Calculated properties

Q: What does PBEsol ΔSCF on r2SCAN+rVV10 geometries give for a surface Ga atom (bonded to 3 O, and to F of the adsorbate; 1.3 Å below the adsorbate-free surface's top heavy atom) beside reacted F2 (split into F (on Ga and Zn) and F (on Ga)) on amorphous InGaZnO4 with 6.9 OH per nm² (coverage 0.86 per nm²) (remark: its lab check passed, but had no case like this; one small patch, and a learned potential made the glass; the surface is metastable, as it has a lower form; its calibration, in a metal, may not carry over; other products may be lower)?
A: The Ga 2p3/2 BE (vs. E$_{vac}$ of the adsorbate-free surface, one-point calibration to experiment) is 1122.26 eV.